Calculated properties

Task: estimate the r2SCAN result for LaScPd<sub>4</sub> (space group Cmcm, No. 63).
Answer: ρλ figure of merit along the worst transport axis 37.4 ×10⁻¹⁶ Ω m²

Task: estimate the r2SCAN result for Ge₂IrLaRh (space group P4/nmm, no. 129).
Answer: ρλ figure of merit along the worst transport axis 35.4 ×10⁻¹⁶ Ω m²

Task: estimate the r2SCAN result for CaMg2Ag4Zn (space group R-3m).
Answer: ρλ figure of merit along the worst transport axis 14.3 ×10⁻¹⁶ Ω m²

Task: estimate the r2SCAN+rVV10 result for Ag<sub>5</sub>PTe<sub>2</sub>Se<sub>4</sub> (space group Amm2, No. 38).
Answer: ρλ figure of merit along the worst transport axis 319 ×10⁻¹⁶ Ω m²